Computed values

With RPBE//rev-vdW-DF2, we obtain for MeC(NMe)2 adsorbed on the Al/Rh-terminated RhAl(110) surface (1.77 nm² cell, Me-amd: N,N'-dimethylacetamidinate) (remark: not checked against measurements; a forced packing, past saturation) a mean energy of formation per adspecies at a surface density of 4.5 nm⁻², relative to CH4(g), NH3(g) and H2(g) of 6.96 eV. With r2SCAN+rVV10//rev-vdW-DF2, we obtain for C adlayer on the mixed N/Ti-terminated TiN(100) surface (slab cell with a surface area of 1.07 nm²) (remark: not checked against measurements; the surface itself rearranges; at best metastable in rev-vdW-DF2) a mean formation energy per adsorbate at 7.5 per nm², against CH4(g) and H2(g) of 3.50 eV. Calculations on CHC-covered Al/Sc-terminated Al3Sc(111) (slab cell with a surface area of 1.16 nm²) with RPBE//rev-vdW-DF2 (remark: not checked against measurements; lies above a mixture of thinner and denser layers in rev-vdW-DF2) yield a mean formation energy per adsorbate at 3.4 per nm², against CH4(g) and H2(g) of 3.89 eV. Calculations on SiCl* on Mo(110) (slab cell with a surface area of 1.12 nm²) with r2SCAN+rVV10//rev-vdW-DF2 (remark: lies above a mixture of thinner and denser layers in rev-vdW-DF2) yield a mean energy of formation per adspecies at a surface density of 11.6 nm⁻², relative to SiH4(g), HCl(g) and H2(g) of -1.82 eV. With optB88-vdW//rev-vdW-DF2, we obtain for an adlayer of CH3O on Al-terminated θ-CuAl2(001) (1.46 nm² cell) (remark: not checked against measurements; the surface itself rearranges; at best metastable in rev-vdW-DF2) a mean energy of formation per adspecies at a surface density of 8.9 nm⁻², relative to CH4(g), H2O(g) and H2(g) of -0.46 eV. Calculations on an adsorbed layer of NH2 on Si-terminated NbSi2(10-12) (slab cell with a surface area of 1.53 nm²) with RPBE//rev-vdW-DF2 (remark: not checked against measurements; the surface itself rearranges) yield a mean formation energy per adsorbate at 7.8 per nm², against NH3(g) and H2(g) of -0.31 eV, a mean formation energy per adsorbate at 9.8 per nm², against NH3(g) and H2(g) of -0.14 eV, a mean formation energy per adsorbate at 11.7 per nm², against NH3(g) and H2(g) of 0.03 eV and a mean formation energy per adsorbate at 13.7 per nm², against NH3(g) and H2(g) of 0.17 eV. Calculations on an adlayer of atomic Br on Si-terminated tetragonal MoSi2(112) (1.24 nm² cell) with rev-vdW-DF2 (remark: not checked against measurements; the surface itself rearranges; may be far too high, as forms that rebuild the surface were set aside) yield an integral formation energy per adsorbate at 10.5 nm⁻², referred to gaseous Br2 of -1.17 eV. With r2SCAN+rVV10//rev-vdW-DF2, we obtain for F adlayer on the mixed Si/Ti-terminated Ti5Si3(0001) surface (slab cell with a surface area of 1.44 nm²) (remark: not checked against measurements; the surface itself rearranges; at best metastable in rev-vdW-DF2; run without spin, with rev-vdW-DF2's change with spin added; the program warned about an electronic state; may be far too high, as forms that rebuild the surface were set aside) an integral formation energy per adsorbate at 18.1 nm⁻², referred to gaseous F2 of -3.96 eV. With RPBE//rev-vdW-DF2, we obtain for F/NiSi2(111) adlayer system with atomic F on the Si termination (slab cell with a surface area of 1.15 nm²) (remark: not checked against measurements; the surface itself rearranges; at best metastable in rev-vdW-DF2; may be far too high, as forms that rebuild the surface were set aside) an integral formation energy per adsorbate at 15.6 nm⁻², referred to gaseous F2 of -3.50 eV. With optB88-vdW//rev-vdW-DF2, we obtain for an adsorbed layer of CHC on Al-terminated Al3Ta(110) (slab cell with a surface area of 1.4 nm²) (remark: not checked against measurements; the surface itself rearranges) a mean formation energy per adsorbate at 2.9 per nm², against CH4(g) and H2(g) of 3.06 eV, a mean formation energy per adsorbate at 4.3 per nm², against CH4(g) and H2(g) of 3.03 eV and a mean formation energy per adsorbate at 7.2 per nm², against CH4(g) and H2(g) of 3.15 eV. With RPBE//rev-vdW-DF2, we obtain for I adlayer on the mixed Hf/N-terminated HfN(100) surface (slab cell with a surface area of 1.03 nm²) (remark: not checked against measurements; the program warned about an electronic state) an integral formation energy per adsorbate at 7.8 nm⁻², referred to gaseous I2 of -1.44 eV. With RPBE//rev-vdW-DF2, we obtain for an adlayer of MeCp on Sc/Si-terminated ScSi(010) (axes c < a < b) (slab cell with a surface area of 1.16 nm²) (remark: not checked against measurements) a mean formation energy per adsorbate at 0.9 per nm², against CH4(g) and H2(g) of 6.03 eV, a mean formation energy per adsorbate at 1.7 per nm², against CH4(g) and H2(g) of 6.09 eV, a mean formation energy per adsorbate at 2.6 per nm², against CH4(g) and H2(g) of 6.52 eV, a mean formation energy per adsorbate at 3.4 per nm², against CH4(g) and H2(g) of 6.98 eV and a mean formation energy per adsorbate at 4.3 per nm², against CH4(g) and H2(g) of 7.34 eV. With rev-vdW-DF2, we obtain for an adlayer of atomic O on Pt(111) (1.29 nm² cell) (remark: the surface itself rearranges; at best metastable in rev-vdW-DF2) an integral formation energy per adsorbate at 11.7 nm⁻², referred to gaseous O2 of -0.73 eV. With rev-vdW-DF2, we obtain for an adlayer of atomic C on Si-terminated Mo3Si(110) (1.35 nm² cell) (remark: not checked against measurements; lies above a mixture of thinner and denser layers in rev-vdW-DF2) a mean formation energy per adsorbate at 3.0 per nm², against CH4(g) and H2(g) of 2.42 eV. Calculations on C2H5* on Co(0001) (slab cell with a surface area of 0.85 nm²) with r2SCAN+rVV10//rev-vdW-DF2 (remark: not checked against measurements) yield a mean formation energy per adsorbate at 1.2 per nm², against CH4(g) and H2(g) of 0.92 eV, a mean formation energy per adsorbate at 2.4 per nm², against CH4(g) and H2(g) of 1.03 eV and a mean formation energy per adsorbate at 3.5 per nm², against CH4(g) and H2(g) of 1.06 eV. With rev-vdW-DF2, we obtain for P adlayer on IrSi(011) with Si termination, indexed with b < a < c (slab cell with a surface area of 1.57 nm²) (remark: not checked against measurements; the surface itself rearranges) a mean formation energy per adsorbate at 16.5 per nm², against PH3(g) and H2(g) of -0.53 eV. With optB88-vdW//rev-vdW-DF2, we obtain for an adlayer of Cp on Ni-terminated δ-Ni2Si(100) (axes b < a < c) (1.05 nm² cell) (remark: not checked against measurements) a mean formation energy per adsorbate at 1.0 per nm², against CH4(g) and H2(g) of 4.55 eV, a mean formation energy per adsorbate at 1.9 per nm², against CH4(g) and H2(g) of 4.58 eV, a mean formation energy per adsorbate at 2.9 per nm², against CH4(g) and H2(g) of 5.01 eV and a mean formation energy per adsorbate at 3.8 per nm², against CH4(g) and H2(g) of 5.22 eV. With RPBE//rev-vdW-DF2, we obtain for an adlayer of atomic Si on Si-terminated TiSi(210) (axes b < c < a) (slab cell with a surface area of 0.97 nm²) (remark: not checked against measurements) a mean formation energy per adsorbate at 1.0 per nm², against SiH4(g) and H2(g) of 0.26 eV, a mean formation energy per adsorbate at 14.4 per nm², against SiH4(g) and H2(g) of -0.02 eV, a mean formation energy per adsorbate at 15.4 per nm², against SiH4(g) and H2(g) of 0.03 eV and a mean formation energy per adsorbate at 16.4 per nm², against SiH4(g) and H2(g) of 0.09 eV. With RPBE//rev-vdW-DF2, we obtain for an adlayer of atomic Al on Al-terminated NiAl(100) (1.0 nm² cell) (remark: not checked against measurements) a mean formation energy per adsorbate at 16.1 per nm², against Al(s) of -0.12 eV. Calculations on an adsorbed layer of N(CH3)2 on Si-terminated C54-TiSi2(111) (slab cell with a surface area of 1.36 nm²) with r2SCAN+rVV10//rev-vdW-DF2 (remark: not checked against measurements; the surface itself rearranges; may be far too high, as forms that rebuild the surface were set aside) yield a mean energy of formation per adspecies at a surface density of 6.6 nm⁻², relative to CH4(g), NH3(g) and H2(g) of 1.98 eV, a mean energy of formation per adspecies at a surface density of 7.3 nm⁻², relative to CH4(g), NH3(g) and H2(g) of 2.20 eV, a mean energy of formation per adspecies at a surface density of 8.1 nm⁻², relative to CH4(g), NH3(g) and H2(g) of 2.56 eV and a mean energy of formation per adspecies at a surface density of 8.8 nm⁻², relative to CH4(g), NH3(g) and H2(g) of 3.15 eV. With RPBE//rev-vdW-DF2, we obtain for CH3O* on Rh(211) (slab cell with a surface area of 1.07 nm²) (remark: the surface itself rearranges; at best metastable in rev-vdW-DF2) a mean energy of formation per adspecies at a surface density of 13.1 nm⁻², relative to CH4(g), H2O(g) and H2(g) of 2.68 eV. With optB88-vdW//rev-vdW-DF2, we obtain for an adlayer of Cp on Si-terminated ZrSi2(021) (axes c < a < b) (slab cell with a surface area of 1.53 nm²) (remark: not checked against measurements) a mean formation energy per adsorbate at 0.7 per nm², against CH4(g) and H2(g) of 4.98 eV, a mean formation energy per adsorbate at 1.3 per nm², against CH4(g) and H2(g) of 5.00 eV, a mean formation energy per adsorbate at 2.0 per nm², against CH4(g) and H2(g) of 5.09 eV, a mean formation energy per adsorbate at 2.6 per nm², against CH4(g) and H2(g) of 5.25 eV, a mean formation energy per adsorbate at 3.3 per nm², against CH4(g) and H2(g) of 5.41 eV and a mean formation energy per adsorbate at 3.9 per nm², against CH4(g) and H2(g) of 5.45 eV. With optB88-vdW//rev-vdW-DF2, we obtain for a layer of adsorbed SiF on Ni/Si-terminated NiSi(010) (lattice parameters b < a < c) (slab cell with a surface area of 1.16 nm²) (remark: not checked against measurements; the surface itself rearranges; at best metastable in rev-vdW-DF2; a forced packing, past saturation) a mean energy of formation per adspecies at a surface density of 13.9 nm⁻², relative to HF(g), SiH4(g) and H2(g) of -1.13 eV. Calculations on CH-covered Si-terminated PtSi(011) (cell axes b < a < c) (slab cell with a surface area of 1.58 nm²) with optB88-vdW//rev-vdW-DF2 (remark: not checked against measurements; the surface itself rearranges; lies above a mixture of thinner and denser layers in rev-vdW-DF2) yield a mean formation energy per adsorbate at 2.5 per nm², against CH4(g) and H2(g) of 1.89 eV, a mean formation energy per adsorbate at 5.1 per nm², against CH4(g) and H2(g) of 1.85 eV and a mean formation energy per adsorbate at 8.9 per nm², against CH4(g) and H2(g) of 1.91 eV.